When the YTlGeBr6 (11-20) surface (P312) (10.8 Å film) is calculated with DFT-PBEsol, the surface energy γ is 0.2 J m⁻².

We ran SevenNet-0 (machine-learned potential) on the (11-20) surface of BeZn3S2Se2 (R3m) (7.6 Å film) and found that its surface energy γ is 0.4 J m⁻².

When the ordered LaIn0.5Ga0.5 (110) surface (P4/mmm) (10.7 Å film) is calculated with DFT (LDA) (remark: doubtful: it includes the strain energy of another functional's geometry), the surface energy γ is 1.0 J m⁻².

When the CuBiO3 (001) surface (P21/c) (4.2 Å film) is calculated with PBEsol+U (remark: doubtful: it includes the strain energy of another functional's geometry), the surface energy γ is 0.5 J m⁻².

We ran DFT-PBEsol on the NaBTiO4 (100) surface (I-4) (7.4 Å film) and found that its surface energy γ is 1.8 J m⁻².

When the (111) surface of Ra2Sn (Fm-3m) (14.7 Å film) is calculated with DFT (r2SCAN), the surface energy γ is 0.3 J m⁻².

When the V2W (10-10) surface (P-3m1) (3.7 Å film) is calculated with SevenNet-l3i5 (machine-learned potential), the surface energy γ is 3.3 J m⁻².

When the AuInSb (11-20) surface (P3m1) (6.1 Å film) is calculated with PET-OMAD-S (machine-learned potential), the surface energy γ is 0.6 J m⁻².